First-principles data

vdW-DF3-opt1 predicts that Al3SbS4Se2 (Cm) has a computed E_gap of 1.74 eV. r2SCAN meta-GGA predicts that CsNbO3 (R3m) has a computed E_gap of 3.60 eV. DFT (PBEsol) predicts that Al2PN (P-4m2) has a computed E_gap of 0.00 eV. HSE06 hybrid DFT predicts that Ga2GeSe (I-42d) (under 8 GPa pressure) has a computed E_gap of 1.80 eV. HISS predicts that SrMg2In (F-43m) has a computed E_gap of 0.00 eV. HSE06+D3(BJ) gives ZrSnPtS6 (P3m1) (shear strain of +2.25% between the [11-20] and [1-100] directions) a computed E_gap of 1.00 eV. DFT (PBEsol) predicts that LuInV2O8 (I-4) has a computed E_gap of 2.01 eV. When unstrained S (orthorhombic, Fddd) is measured, the band gap is 2.6 eV. r²SCAN+D3(BJ) predicts that S (P3_221) (under uniaxial strain of +0.75% in the [0001] direction) has a computed E_gap of 2.08 eV. DD-r²SCANH gives ZnHfN2 (I-42d) a computed E_gap of 3.60 eV. HSE12 gives HfTiN2O (I4mm) (-0.8% (110) biaxial strain) a computed E_gap of 2.43 eV. DFT-LDA gives HfGa5 (Cmmm) (fixed HfAl5 cell) a computed E_gap of 0.00 eV. r²SCANh predicts that Li4CaP2 (R-3m) has a computed E_gap of 1.93 eV. B1WC predicts that Ca2CN2F2 (P-3m1) has a computed E_gap of 5.40 eV. HSE06 hybrid DFT gives Tl3VO4 (Imm2) (under uniaxial strain of +1.5% in the [100] direction) a computed E_gap of 3.35 eV. HISS predicts that Cs2KInBr4 (P2/m) (under 1.5 GPa pressure) has a computed E_gap of 3.79 eV. r2SCAN meta-GGA gives RbRhTe2 (P-3m1) a computed E_gap of 0.72 eV.